DFT results

Within PBEsol, RbK3Sn2I12 in P1 is found to have an excess enthalpy over a mechanical mixture of P21/c K2SnI6 and P21/c Rb2SnI6 of 1.085 meV per atom.

the rubidium potassium tin iodide Rb3KSn2I12 in P1, #1 was studied in PBEsol, where its excess enthalpy over a mechanical mixture of P21/c K2SnI6 and P21/c Rb2SnI6 equals 1.251 meV per atom.

Within rSCAN, KRbSnI6 in Pc (remark: doubtful: it includes the strain energy of another functional's geometry) is found to have an excess enthalpy over a mechanical mixture of P21/c K2SnI6 and P21/c Rb2SnI6 of 1.654 meV per atom.